Calculated properties

Co/Cu(111) (single Co adatom, 0.25 ML I) by RPBE (remark: not checked against measurements; the search for paths was incomplete; the added element's arrangement is assumed) => minimum activation energy for surface diffusion by hopping 0.124 eV
one Sn atom adsorbed on clean p(2×2)-reconstructed Si(100) with asymmetric dimers by rev-vdW-DF2 (remark: the same calculation in r2SCAN+rVV10 missed its lab check on barriers; assumes that the spin changes freely along the path) => minimum activation energy for surface diffusion by hopping 0.499 eV
single W adatom on Mo(110) with Ge in a quarter of its top layer by r²SCAN+rVV10 (remark: not checked against measurements; the added element's arrangement is assumed) => minimum activation energy for surface diffusion by hopping 1.063 eV, E$_{exch}$, barrier for swapping with a top-layer atom 0.420 eV
single Re atom adsorbed on graphene by rev-vdW-DF2 (remark: the same calculation in r2SCAN+rVV10 missed its lab check on barriers; the search for paths was incomplete; functionals disagree on its spin) => minimum activation energy for surface diffusion by hopping 0.001 eV
isolated Pt adatom on Ti(0001) under 1.5% biaxial tensile strain by r²SCAN+rVV10 (remark: not checked against measurements) => minimum activation energy for surface diffusion by hopping 0.192 eV
isolated W adatom on Au(111) under 3% biaxial tensile strain by PBEsol (remark: not checked against measurements; the adatom is metastable, as it's lower once it enters or rearranges the surface) => minimum activation energy for surface diffusion by hopping 0.310 eV, E$_{exch}$, barrier for swapping with a top-layer atom 0.034 eV
Au monomer on bare InAs(110) by r²SCAN+rVV10 (remark: this method missed its lab check on barriers; the adatom is metastable, as it's lower once it enters or rearranges the surface; the program warned about an electronic state) => minimum activation energy for surface diffusion by hopping 0.126 eV
lone Au adatom on TiN(111) with F filling all the sites that the next N layer would occupy by RPBE (remark: the same calculation in r2SCAN+rVV10 missed its lab check on barriers; the search for paths was incomplete; the adatom is metastable, as it's lower once it enters or rearranges the surface; an idealized termination) => minimum activation energy for surface diffusion by hopping 0.001 eV
single adatom of Ni on a one-layer-thick MoSe$_2$ sheet by r²SCAN+rVV10 (remark: this method missed its lab check on barriers) => minimum activation energy for surface diffusion by hopping 0.980 eV
a single S adatom on bare AlN(10-10) by rev-vdW-DF2 (remark: the same calculation in r2SCAN+rVV10 missed its lab check on barriers; assumes that the spin changes freely along the path) => minimum activation energy for surface diffusion by hopping 1.436 eV, adatom migration barrier for hopping in the second most favorable direction 1.663 eV
a single C adatom on Rh(110) by RPBE (remark: the same calculation in r2SCAN+rVV10 missed its lab check on barriers) => minimum activation energy for surface diffusion by hopping 0.855 eV, adatom migration barrier for hopping in the second most favorable direction 0.855 eV
single chromium atom on the (100) face of nickel by r²SCAN+rVV10 (remark: this method missed its lab check on barriers) => minimum activation energy for surface diffusion by hopping 0.403 eV